La2Ir3Al9 [C2/c]
functional: DFT (r2SCAN)
enthalpy of formation: -0.88 eV atom⁻¹

SrCu2Sn2 [C2/m]
functional: DFT (r2SCAN)
enthalpy of formation: -0.38 eV atom⁻¹

MoCu₄ [I4/mmm]
functional: DFT (r2SCAN)
enthalpy of formation: 0.11 eV atom⁻¹

Rb₂KAsO₄ [I-42m]
functional: DFT (r2SCAN)
enthalpy of formation: -1.78 eV atom⁻¹